GGA-PBEsol gives manganese diffusing interstitially in ferroelectric orthorhombic hafnium(IV) oxide (path: the lowest for long-range travel along one line, charge 0) (remark: a change of spin could lower the barrier; not checked against measurements) a migration barrier of 2.54 eV.
transition-state theory with Eckart tunneling on ωB97M-V//ωB97X-D3(BJ) predicts that the gas-phase reaction Si(CH3)3(N(CH3)2) + Si(NH2)(OSiH3)3 → Si(CH3)3(NH2) + Si(OSiH3)3(N(CH3)2) (second reactant: a molecular model of an amino group on oxide; surface modeled: silicon oxynitride) (remark: not checked against measurements; part of the path wasn't followed, so the barrier may be higher) has a log₁₀[k∞(100 °C)/(cm³ molec⁻¹ s⁻¹)] of -31.7, a log₁₀[k∞(200 °C)/(cm³ molec⁻¹ s⁻¹)] of -29.1, a log₁₀[k∞(300 °C)/(cm³ molec⁻¹ s⁻¹)] of -27.4 and a log₁₀[k∞(400 °C)/(cm³ molec⁻¹ s⁻¹)] of -26.1.
ωB97M-V//ωB97X-D3(BJ) gives gas-phase bond cleavage in FeCl(CO)3⁻ yielding Fe(CO)3 + Cl⁻ (remark: not checked against measurements) an energy of dissociation at 0 K of 2.56 eV.
LAK on r²SCAN geometries gives interstitial H (charge 0; as H on metal; nearest metals In at 1.8 Å, Ga at 3.0 Å, Ga at 3.6 Å, Zn at 3.6 Å and Zn at 4.3 Å) in InGaZnO4 (amorphous, low density, 4.75 g/cm³) (remark: not checked against measurements; a learned potential made the glass; the structure isn't a minimum in HSE06; this form is never the stable one in HSE06) a root-mean-square width of the entire electron spin resonance spectrum arising from indium, gallium and hydrogen hyperfine interactions of 93.4 mT, an rms width of the whole ESR spectrum from In, Ga and H hyperfine coupling with the dominant nucleus omitted of 17.5 mT and an unpaired-spin participation ratio relative to the cell size (about 170 atoms) of 0.029.
r²SCAN + T-matrix and Boltzmann transport gives cadmium replacing zinc in zinc blende ZnTe (charge q = 0, n_def = 1×10²⁰ cm⁻³) (remark: this method missed its lab check; a lower structure may have been missed; this charge state may not be the stable one) a defect contribution to the mean phonon scattering rate at 0.5 THz of 0.033 ns⁻¹, a defect contribution to the mean phonon scattering rate at 1 THz of 2.7 ns⁻¹, a defect contribution to the mean phonon scattering rate at 1.5 THz of 42 ns⁻¹ and a defect contribution to the mean phonon scattering rate at 2 THz of 18 ns⁻¹.
r²SCAN+rVV10//rev-vdW-DF2 predicts that Ni(tmeda)Cl2 adsorbed on Si-terminated NiSi2(111) (tmeda: tetramethylethylenediamine) (remark: the same calculation in rev-vdW-DF2 missed its lab check on binding energies; may be bound too weakly, as this method favours another spin; some starts fell apart, so it may be short-lived) has a harmonic free energy of adsorption at 10 Pa and 200 °C of -0.07 eV, a harmonic free energy of adsorption at 10 Pa and 300 °C of 0.19 eV and a harmonic free energy of adsorption at 10 Pa and 400 °C of 0.44 eV.
harmonic transition-state theory on r²SCAN+rVV10//rev-vdW-DF2 predicts that the cleavage of adsorbed SiH2SiH2 into 2 surface-bound SiH2 fragments on the silicon-terminated (011) surface of PtSi (unit cell with b < a < c) (remark: the same calculation in rev-vdW-DF2 missed its lab check on barriers) has a log10 of the rate constant of the forward reaction in s⁻¹ at 200 °C of 1.3, a log10 of the rate constant of the forward reaction in s⁻¹ at 300 °C of 3.3, a log10 of the rate constant of the forward reaction in s⁻¹ at 400 °C of 4.6 and a common logarithm of the rate constant of the back reaction in s⁻¹ per site, at 300 °C and unit coverages of 7.9.
B2GP-PLYP-D3(BJ)//ωB97X-D3(BJ) predicts that gaseous Ta(OEt)2 (name: diethoxotantalum) (remark: a ground state's spin is unsure) has a quartet–doublet electronic energy gap (EQ − ED) of 0.26 eV.
B2GP-PLYP-D3(BJ)//ωB97X-D3(BJ) gives the gas-phase ion-pair formation e⁻ + Mo(cod)(CO)3 → Mo(CO)3⁻ + cod⁺ + e⁻ (cod: 1,5-cyclooctadiene) (remark: not checked against measurements) a minimum energy thermochemically required for the reaction at 0 K of 9.76 eV.
PBEsol ΔSCF on r²SCAN+rVV10 geometries predicts that an O atom (in C2F3O2; bonded to C, and to Si of the surface) of the adsorbed product of the step OH* + CF3COOH → O2CCF3* + H2O on am-SiO2 with a surface OH concentration of 4.1 per nm² (surface coverage 0.69 nm⁻²) (remark: not checked against measurements; one small patch, and a learned potential made the glass; the surface is metastable, as it has a lower form; the product may have lower forms) has a ΔEB(O 1s) relative to C-bonded O in CF3COOH gas of 0.27 eV.
HSE06 on r²SCAN geometries gives an O atom (bonded to 2 In and 2 Zn at 1.97 to 2.18 Å) in amorphous In-Ga-Zn oxide (In:Ga:Zn = 1:1:2) (defect-free, quenched sample 1) (remark: such values missed their lab check; a learned potential made the glass) an electric quadrupole coupling constant C_Q of the O-17 nucleus of -1.26 MHz.
DD-PBE0 on r²SCAN geometries gives an extra Cu atom in amorphous GeS2 (charge +1, Fermi level at mid-gap, mean over cells' lowest sites) (remark: not checked against measurements; a learned potential made the glass; the guest binds to a flaw of the glass in some cells) an incorporation energy relative to an isolated Cu atom of -3.12 eV.
HSE06 (relaxed in HSE06) predicts that an O vacancy holding one H in amorphous In-Ga-Zn oxide (In:Ga:Zn = 3:1:2) (mean over sites, Fermi level at the conduction band minimum, against ½O2 and ½H2) (remark: a learned potential made the glass; not checked against measurements) has a formation energy in charge state +1 of 2.78 eV.
PBEsol on r²SCAN geometries predicts that shear displacement of 1/3[2-1-10] across the (0001) slip plane in carborundum (#186) (4H, shuffle-set plane, p-type with a carrier concentration of 10×10²⁰ cm⁻³) (remark: not checked against measurements) has an unstable stacking energy, atoms relaxed only perpendicular to the fault plane of 3806 mJ/m².
rev-vdW-DF2//r²SCAN+rVV10 gives MoOCl4 adsorbed on bare WC(0001), ending in W (0.88 nm² cell) (remark: not checked against measurements) an energy change on adsorption of the intact molecule (negative if bound) of -3.64 eV.
RPBE ΔSCF on r²SCAN+rVV10 geometries gives a C atom (bonded to 3 H and C; C-C 1.49 Å) of gaseous 4-methylamino-3-penten-2-one (Hacnac) (molecule in isolation) a C 1s CEBE (vs. vacuum, calibrated to one measured line) of 291.02 eV and a shift in C 1s core ionisation energy relative to carbon attached to 4 H in CH4 gas of 0.18 eV.
r²SCAN on r²SCAN+rVV10 geometries predicts that one H2O molecule in borophosphosilicate glass (BPSG) with 3 B and 2 P atoms per 14 Si atoms (Si28B6P4O75 cell) (at the bottleneck of one simulation cell, in a ring of 8 Si, 2 B, 1 P and 11 O atoms, centered 2.04 Å from the nearest atom of the unperturbed glass, shortest contact H–O 1.58 Å) (remark: not checked against measurements; the glass is a bond-switching model; a lower path may be missing) has an Ea for permeation (highest transition state on the easiest route through the glass vs. the free gas) of 0.36 eV and an energy barrier for diffusion along the easiest path through the glass (highest point minus lowest-energy site) of 0.84 eV.
r²SCAN predicts that an In atom (bonded to 5 O; 2.56 Å from the defect) at interstitial H (charge -1; as a hydroxyl; nearest metals In at 2.5 Å, Zn at 2.5 Å, In at 2.6 Å, In at 2.6 Å and Zn at 2.7 Å) in amorphous In-Ga-Zn oxide (In:Ga:Zn = 2:1:1) (remark: such values missed their lab check, which had only other elements; a learned potential made the glass; metals trap two of the electrons, and in HSE06 such forms are almost never as stable as charge +1) has an indium-115 quadrupolar coupling C_Q of -114 MHz and a quadrupolar asymmetry parameter ηQ of 0.46.
RPBE ΔSCF on r²SCAN+rVV10 geometries predicts that an O atom (bonded to C, and to 2 Mo of the surface; one of 2 alike) of intact adsorbed tricarbonyl(2,3-dimethylbutadiene)ruthenium on pristine Mo(110) (surface coverage 0.89 nm⁻²) (remark: not checked against measurements; at best metastable, as a reacted form is lower) has a ΔEB(O 1s) with Φ of the adsorbate-free surface added, referenced to the O site bonded to C in gaseous Ru(2,3-dimethylbutadiene)(CO)3 of -3.16 eV.
r²SCAN+rVV10 gives polar orthorhombic (Pca21) Hf0.5Zr0.5O2 with Y on 6.25% of the cation sites and F on 3.12% of the anion sites (stress-free, one quasi-random Hf15Zr15Y2O62F2 cell, single domain, axis 1 the long one and 3 along the polarization as counted from fluorite) a clamped-ion piezoelectric stress constant e33 of 0.60 C m⁻², an internal-strain contribution to the piezoelectric constant e33 of -2.05 C m⁻² and a clamped-ion elastic constant C33 of 426 GPa.
r²SCAN gives Br at a vacancy trap on the Si sublattice of titanium disilicide (#70) (Br with 5 Ti and 9 Si neighbors) a shortest bromine-titanium distance of 2.55 Å, a shortest bromine-silicon distance of 2.80 Å and a Br–vacancy distance (vacancy on the nearest ideal Si site) of 0.04 Å.
transition-state theory on r²SCAN+rVV10 gives pyridine adsorbed on hydroxylated monoclinic ZrO2 (-111) surface with a bridging OH density of 4.5 nm⁻² (A = 1.33 nm², P = 10 Pa) (remark: not checked against measurements; includes a rearrangement of the surface) a log10 of the fractional coverage of physisorbed or chemisorbed intact molecules in equilibrium with the gas at 250 °C, not counting reactions of -1.8.
ωB97M-V/SMD//B3LYP-D4 with 12 explicit outer waters predicts that the aqueous equilibrium [PtCl3(H2O)]⁻ ⇌ [PtCl3(OH)]²⁻ + H⁺ (remark: this method missed its lab check; the method's mean absolute error on like measurements is 1.6 log units) has an acid ionization constant (pK_a) at 25 °C of 9.6 and a standard Gibbs free energy of reaction at 25 °C of 54.5 kJ/mol.
r²SCAN gives an iron interstitial defect in zinc blende SiGe (#216) (atomically ordered alloy, net magnetization 3 μB/cell (q = +1), 2 μB/cell (q = 0)) (remark: such barriers missed their lab check, and real ones can be far lower) a Marcus barrier for conduction-band electron capture by the +1 charge state of 0.83 eV and a Marcus activation energy for hole capture by the defect in charge state 0 of 0.00 eV.
r²SCAN gives a nitrogen interstitial defect in wurtzite zinc monoxide (#186) (charge 0, Cs symmetry, local vibrational mode: the 3rd highest of 3, in a phonon gap) a modal KE fraction (O neighbour, 1.37 Å from defect N) of 0.34, a KE(defect N)/KE(mode) of 0.23, a mode KE fraction on one Zn at 1.93 Å from defect N (higher of 2 values) of 0.14, a fraction of the mode's kinetic energy on a Zn atom 1.93 Å from the defect's N atom (smaller fraction of 2 such atoms) of 0.12 and an angle between the c axis and the displacement of the defect N atom of 51 degrees.
ωB97M-V without VV10//ωB97X-D3(BJ) predicts that gaseous WPhCl5 (name: pentachloro(phenyl)tungsten) (remark: not checked against measurements) has an isotropic static electronic polarizability of 30.8 Å³.
LC-ωPBE-D3(BJ)/SMD//B3LYP-D4 predicts that the aqueous reaction H2O + GaCl2(AsH2)(H2O) → AsH3 + GaCl2(OH)(H2O) (undissociated molecules at 1 mol/L in pure water, no explicit solvent) (remark: checked against only a few measurements) has a Gibbs free energy of reaction at 25 °C of 1.4 kJ/mol.
r²SCAN+rVV10//rev-vdW-DF2 gives the reaction of adsorbed Si3H8 with adsorbed Cl to form adsorbed SiH3SiH2SiH2 and adsorbed HCl on the Si-terminated (112) surface of MoSi2 in the tetragonal structure (remark: not checked against measurements) a reaction energy with each species adsorbed separately of 0.61 eV.
harmonic transition-state theory on RPBE//rev-vdW-DF2 predicts that SiCl2F* → SiCl2* + F* on the Si-terminated tetragonal WSi2(112) surface has a log10 of the rate constant of the forward reaction in s⁻¹ at 200 °C of 1.7, a log10 of the rate constant of the forward reaction in s⁻¹ at 300 °C of 3.6, a log10 of the rate constant of the forward reaction in s⁻¹ at 400 °C of 4.9 and a common logarithm of the rate constant of the back reaction in s⁻¹ per site, at 300 °C and unit coverages of 3.0.
r²SCAN+rVV10 predicts that polar o-HfO2 with 6.25% of the cations replaced by Ce (Hf30Ce2O64 SQS supercell, one configuration, matched to the polar phase's (111) plane at -1% biaxial strain, own lowest-energy orientation) (remark: not checked against measurements) has a min(apc, bpc, cpc) of 5.032 Å, an intermediate-length cell edge in the pseudocubic setting of 5.061 Å and a largest pseudocubic lattice parameter of 5.224 Å.
a collision-limit estimate on ωB97M-V//PBE0-D3(BJ) with Lindemann falloff predicts that the gas-phase reaction cyclo[CH(CH(CH3)2)CH2CH2CH(CH3)CH2CH2] → cyclo[CH(CH3)CH2CH2CH(CHCH3)CH2CH2] + CH3 (remark: not checked against measurements) has an upper bound on the rate constant as log10(k/s⁻¹), 300 °C, 100 Pa N2 of -12.6.
r²SCAN gives an O atom (bonded to 3 In; to 3 In and 1 Zn without the defect; 2.64 Å from the defect) at an O vacancy holding one H (charge +1; as H on metal; the missing O was bonded to 1 In, 1 Ga and 2 Zn; nearest metals Ga at 1.7 Å, Zn at 2.1 Å, In at 2.5 Å, Zn at 2.8 Å and Zn at 3.5 Å) in amorphous In-Ga-Zn oxide (In:Ga:Zn = 4:2:3) (remark: not checked against measurements; a learned potential made the glass; without the cell's charged background, about 0.2 eV higher per unit of positive charge; with the core hole its sign may differ) an O 1s binding energy shift without final-state effects, relative to the O average in the defect-free film of 0.01 eV and a ΔEB(O 1s, initial state) with respect to the same site in the defect-free cell of -0.01 eV.